First-principles data

According to DFT (PBEsol), BiGaFe$_{3}$Y (P$\bar{6}$m2) (+1.5% uniaxial strain along [1-100]) has a net moment of 0.00 μB per atom.
At the SCAN level, FeCrAs$_{2}$ (Pmc2$_{1}$) shows a net moment of 0.94 μB per atom.
According to RPBE, AlPt$_{2}$Co (P3m1) (at 10 GPa) has a net moment of 0.33 μB per atom.
At the PBE+U level, TiVO4 (Pmn21) (+1.5% biaxial strain in the (001) plane, other dimensions held) shows a net moment of 0.17 μB per atom.
At the DFT (PBE) level, NbCr$_{3}$Li$_{2}$O$_{8}$ (R$\bar{3}$m) (remark: not the ground state) shows a net moment of 0.64 μB per atom.
According to DFT-LDA, L12 FeNi$_{3}$ (Pm$\bar{3}$m) has a net moment of 1.15 μB per atom. Experiment gives FeNi3 (Pm-3m) a saturation moment per atom of 1.22 μB (single crystal, 300 K, atomically ordered, volume magnetization).
According to DFT (PBE), Pt3PdFe3 (R3) has a net moment of 1.45 μB per atom.
At the revPBE level, NiCo$_{2}$FeB$_{4}$ (Pm) (-1.5% biaxial strain in the (100) plane) shows a net moment of 0.04 μB per atom.